DFT results

When electrons in K2Al2O3F2 (C2/m) is calculated with r²SCAN + spin-orbit coupling, the Seebeck coefficient at 600 K and a carrier concentration of 1e+18 cm⁻³ is -494 uV/K, the Seebeck coefficient at 600 K and a carrier concentration of 1e+19 cm⁻³ is -299 uV/K and the Seebeck coefficient at 600 K and a carrier concentration of 1e+20 cm⁻³ is -124 uV/K.